formula  system  functional  remark  result
perovskite SrTiO3:Ba (2 Ba_Sr per 8 f.u.)  one quasi-random cell, stress-free, space group Cm, pseudocubic axes a ≤ b ≤ c, single domain at 0 K and fixed strain  LDA  the same calculation in r2SCAN+rVV10 missed its lab check; a very soft mode makes the permittivity uncertain along one axis; the cell is polar, so this may be a frozen ferroelectric's response; its symmetry isn't settled; omits the quantum motion that keeps real SrTiO3 non-polar  average static dielectric constant 454; static κ along the a axis 610; static relative permittivity along the b axis 378; static dielectric tensor component ε_cc 378
m-phase Hf0.5Zr0.5O2 (P21/c) with a tin content of 18.8% of all cations  fully relaxed, single Hf13Zr13Sn6O64 SQS  PBEsol  -  mean static relative permittivity at constant strain 19.7; smallest principal component of the clamped static dielectric tensor 15.9; intermediate principal low-frequency dielectric constant at constant strain, ionic plus electronic 19.9; highest principal static relative permittivity at constant strain 23.2
perovskite modification of BaSnO3  (110) film at +2% biaxial strain, space group Cmmm, pseudocubic axes a ≤ b, single domain at 0 K and fixed strain  r²SCAN+rVV10 with PBEsol's Born charges and ε∞  not checked against measurements  average static dielectric constant 20.6; static relative permittivity along the film normal 18.1; static κ along the a axis 19.6; static relative permittivity along the b axis 19.5; static dielectric tensor component ε_cc 22.7
tetragonal P42/nmc phase of HfO2 with Y (3.12% of cation sites) and Gd (3.12% of cation sites), charge-balanced by vacancies on 1.56% of the O sublattice  fully relaxed, single Hf30YGdO63 SQS  HSE06  the same calculation in r2SCAN+rVV10 missed its lab check; the tetragonal cell is distorted, and is tetragonal only on average; functionals disagree widely  mean static relative permittivity at constant strain 38.2; smallest principal component of the clamped static dielectric tensor 20.8; intermediate principal low-frequency dielectric constant at constant strain, ionic plus electronic 39.5; highest principal static relative permittivity at constant strain 54.4
polar orthorhombic Hf0.5Zr0.5O2 whose cation sites are 3.12% Y and 3.12% Sc, with 1.56% of the O sites vacant to compensate  fully relaxed, single Hf15Zr15YScO63 SQS  PBEsol  -  mean static relative permittivity at constant strain 23.9; ε_a at fixed strain (static, long axis) 21.0; clamped static relative permittivity along b 25.8; static dielectric constant parallel to the polarization axis c at constant strain 25.1
monoclinic (P21/c) Hf0.25Zr0.75O2 with Sr on 3.12% of the cation sites and compensating vacancies on 1.56% of the O sites  stress-free, one quasi-random Zr24Hf7SrO63 cell  PBEsol  -  mean static relative permittivity at constant strain 20.2; smallest principal component of the clamped static dielectric tensor 16.7; intermediate principal low-frequency dielectric constant at constant strain, ionic plus electronic 21.2; highest principal static relative permittivity at constant strain 22.7
anatase-phase TiO2 with 2 La substituted for Ti and 2 Li inserted interstitially in a cell of 8 formula units  lowest-energy configuration found, relaxed to zero stress, space group P-1, parent anatase axes with a ≤ b, single domain at 0 K and constant strain  LDA  the same calculation in r2SCAN+rVV10 missed its lab check; the anatase cell is partly reconstructed  average static dielectric constant 38.6; static κ along the a axis 53.0; static relative permittivity along the b axis 36.6; static dielectric tensor component ε_cc 26.3
polar Pca2₁ HfO2 containing Er on 6.25% of cation sites together with compensating O-site vacancies on 1.56% of O sites  (001) thin film under 0% biaxial strain, one quasirandom Hf30Er2O63 supercell  PBEsol  not checked against measurements  mean static relative permittivity at constant strain 22.2; ε_⊥ (static, normal to the film plane, fixed strain) 22.8; mean high-frequency relative permittivity 5.07; ε_a at fixed strain (static, long axis) 19.8; clamped static relative permittivity along b 24.0; static dielectric constant parallel to the polarization axis c at constant strain 22.8
lutetium-doped tetragonal Hf0.5Zr0.5O2 (space group P42/nmc) with Lu on 6.25% of its cation sites and compensating vacancies on 1.56% of its O sites  coherent with the (001) plane of the polar phase at -2% biaxial strain, in its own most stable orientation, one SQS supercell (Hf15Zr15Lu2O63)  r²SCAN+rVV10  this method missed its lab check  mean static relative permittivity at constant strain 36.1; static relative permittivity perpendicular to the film plane, strain held fixed, 4-fold axis lying in the plane 46.4; smallest principal component of the clamped static dielectric tensor 20.0; intermediate principal low-frequency dielectric constant at constant strain, ionic plus electronic 41.3; highest principal static relative permittivity at constant strain 47.1
P21/c ZrO2 with 6.25% of the cations replaced by La, charge-balanced by O vacancies at 1.56% site concentration  coherent with the (001) plane of the polar phase at +1% biaxial strain, in its own most stable orientation, one SQS supercell (Zr30La2O63)  LDA  not checked against measurements  mean static relative permittivity at constant strain 20.7; static relative permittivity perpendicular to the film plane, strain held fixed, long axis along the normal and twofold axis lying in the plane 17.2; mean high-frequency relative permittivity 5.29; smallest principal component of the clamped static dielectric tensor 17.0; intermediate principal low-frequency dielectric constant at constant strain, ionic plus electronic 22.1; highest principal static relative permittivity at constant strain 23.1
Al-substituted rutile TiO2 (16-f.u. supercell, 2 Al_Ti, 1 oxygen vacancy)  lowest arrangement found, (101) film at 0% biaxial strain, space group Fmm2, the ideal rutile cell's axes, single domain at 0 K and fixed strain  LDA  the same calculation in r2SCAN+rVV10 missed its lab check; functionals give different space groups; for one orientation of the dopants; the cell is polar, so this may be a frozen ferroelectric's response; undoped rutile TiO2 comes out much too soft  average static dielectric constant 198; static relative permittivity along the film normal 329; static κ along the a axis 81.1; static relative permittivity along the b axis 81.3; static dielectric tensor component ε_cc 432
periodic (001) heterostructure of rutile-structured TiO2 and SnO2  1 and 1 cation planes in turn, stress-free, space group Cmm2, the ideal rutile cell's axes a ≤ b, single domain at 0 K and fixed strain  r²SCAN+rVV10 with PBEsol's Born charges and ε∞  this method missed its lab check; the cell is polar, so this may be a frozen ferroelectric's response; undoped rutile TiO2 comes out much too soft  average static dielectric constant 34.9; zero-frequency relative permittivity along the layer normal 61.5; static κ along the a axis 21.5; static relative permittivity along the b axis 21.5; static dielectric tensor component ε_cc 61.5
polar orthorhombic Hf0.5Zr0.5O2 (space group Pca2_1) with 6.25% of the cations replaced by In and 6.25% by Ta  fully relaxed, single Hf14Zr14In2Ta2O64 SQS  LDA  -  mean static relative permittivity at constant strain 23.0; ε_a at fixed strain (static, long axis) 20.4; clamped static relative permittivity along b 25.3; static dielectric constant parallel to the polarization axis c at constant strain 23.2
strontium-doped tetragonal Hf0.5Zr0.5O2 (space group P42/nmc) with Sr on 6.25% of its cation sites and compensating vacancies on 3.12% of its O sites  coherent with the (111) plane of the polar phase at -2% biaxial strain, in its own most stable orientation, one SQS supercell (Hf15Zr15Sr2O62)  LDA  the same calculation in r2SCAN+rVV10 missed its lab check; the tetragonal cell is distorted, and is tetragonal only on average  mean static relative permittivity at constant strain 27.3; out-of-plane static permittivity at fixed strain, fourfold axis about 55° from the film normal 29.6; smallest principal component of the clamped static dielectric tensor 25.7; intermediate principal low-frequency dielectric constant at constant strain, ionic plus electronic 26.7; highest principal static relative permittivity at constant strain 29.6
monoclinic (P21/c) Hf0.5Zr0.5O2 with Sn on 6.25% of the cation sites  clamped to the polar phase's (001) plane at +2% biaxial strain, in its own lowest orientation, one quasi-random Hf15Zr15Sn2O64 cell  PBEsol  not checked against measurements  mean static relative permittivity at constant strain 19.2; static permittivity normal to the film at fixed strain, with its long axis in the film's plane and its twofold axis in the film's plane 22.0; mean high-frequency relative permittivity 5.10; smallest principal component of the clamped static dielectric tensor 16.1; intermediate principal low-frequency dielectric constant at constant strain, ionic plus electronic 19.5; highest principal static relative permittivity at constant strain 22.1
aluminum-doped tetragonal Hf0.5Zr0.5O2 (space group P42/nmc) with Al on 6.25% of its cation sites and compensating vacancies on 1.56% of its O sites  coherent with the (001) plane of the polar phase at -1% biaxial strain, in its own most stable orientation, one SQS supercell (Hf15Zr15Al2O63)  LDA  the same calculation in r2SCAN+rVV10 missed its lab check; functionals disagree widely  mean static relative permittivity at constant strain 38.9; static relative permittivity perpendicular to the film plane, strain held fixed, 4-fold axis lying in the plane 49.9; smallest principal component of the clamped static dielectric tensor 19.5; intermediate principal low-frequency dielectric constant at constant strain, ionic plus electronic 45.9; highest principal static relative permittivity at constant strain 51.3
tetragonal HfO2:Si (P42/nmc, Si at 6.25% of cations)  coherent with the (001) plane of the polar phase at -2% biaxial strain, in its own most stable orientation, one SQS supercell (Hf30Si2O64)  LDA  the same calculation in r2SCAN+rVV10 missed its lab check; the tetragonal cell is distorted, and is tetragonal only on average  mean static relative permittivity at constant strain 38.9; total (electronic + ionic) out-of-plane dielectric constant at fixed strain, with the fourfold axis normal to the film 30.7; smallest principal component of the clamped static dielectric tensor 18.9; intermediate principal low-frequency dielectric constant at constant strain, ionic plus electronic 25.7; highest principal static relative permittivity at constant strain 72.0
(Al, Mo)-codoped t-ZrO2 (P42/nmc) with dopants on 12.5% and 6.25% of cation sites, respectively  fully relaxed, single Zr26Al4Mo2O64 SQS  LDA  the same calculation in r2SCAN+rVV10 missed its lab check; the tetragonal cell is distorted, and is tetragonal only on average  mean static relative permittivity at constant strain 30.6; smallest principal component of the clamped static dielectric tensor 20.8; intermediate principal low-frequency dielectric constant at constant strain, ionic plus electronic 30.9; highest principal static relative permittivity at constant strain 40.1
tetragonal ZrO2:Si (P42/nmc, Si at 18.8% of cations)  fully relaxed, single Zr26Si6O64 SQS  r²SCAN+rVV10  this method missed its lab check; the tetragonal cell is distorted, and is tetragonal only on average  mean static relative permittivity at constant strain 25.3; smallest principal component of the clamped static dielectric tensor 19.5; intermediate principal low-frequency dielectric constant at constant strain, ionic plus electronic 24.2; highest principal static relative permittivity at constant strain 32.1
N-doped m-Hf0.5Zr0.5O2 (P21/c), 3.12% of anion sites substituted, with 1.56% compensating O vacancies  fully relaxed, single Hf16Zr16O61N2 SQS  LDA  -  mean static relative permittivity at constant strain 18.4; smallest principal component of the clamped static dielectric tensor 15.5; intermediate principal low-frequency dielectric constant at constant strain, ionic plus electronic 19.2; highest principal static relative permittivity at constant strain 20.5
P21/c HfO2 with 3.12% of the cations replaced by Mg, charge-balanced by O vacancies at 1.56% site concentration  fully relaxed, single Hf31MgO63 SQS  HSE06  -  mean static relative permittivity at constant strain 16.7; smallest principal component of the clamped static dielectric tensor 14.2; intermediate principal low-frequency dielectric constant at constant strain, ionic plus electronic 17.3; highest principal static relative permittivity at constant strain 18.6
monoclinic Hf0.5Zr0.5O2 (P21/c)  coherent with the (011) plane of the polar phase at +2% biaxial strain, in its own most stable orientation, one SQS supercell (Hf16Zr16O64)  r²SCAN+rVV10  not checked against measurements  mean static relative permittivity at constant strain 20.7; static permittivity normal to the film (at fixed strain, with its long axis at about 45° to the film's normal, its twofold axis in the film's plane and the normal within its obtuse angle) 22.3; mean high-frequency relative permittivity 4.95; smallest principal component of the clamped static dielectric tensor 18.5; intermediate principal low-frequency dielectric constant at constant strain, ionic plus electronic 21.2; highest principal static relative permittivity at constant strain 22.4
rutile TiO2 with 2 Al for Ti and 1 O vacancy in 8 formula units  lowest arrangement found, (101) film at +2% biaxial strain, space group P1, the ideal rutile cell's axes, single domain at 0 K and fixed strain  r²SCAN+rVV10 with PBEsol's Born charges and ε∞  this method missed its lab check; the cell is polar, so this may be a frozen ferroelectric's response; undoped rutile TiO2 comes out much too soft  average static dielectric constant 45.2; static relative permittivity along the film normal 62.8; static κ along the a axis 27.6; static relative permittivity along the b axis 28.6; static dielectric tensor component ε_cc 79.4
tetragonal (P42/nmc) ZrO2 with Ga on 6.25% of the cation sites and Ta on 6.25% of the cation sites  stress-free, one quasi-random Zr28Ga2Ta2O64 cell  HSE06  the same calculation in r2SCAN+rVV10 missed its lab check; the tetragonal cell is distorted, and is tetragonal only on average; the cell is held, and may deform if free  mean static relative permittivity at constant strain 52.6; smallest principal component of the clamped static dielectric tensor 17.9; intermediate principal low-frequency dielectric constant at constant strain, ionic plus electronic 49.1; highest principal static relative permittivity at constant strain 90.8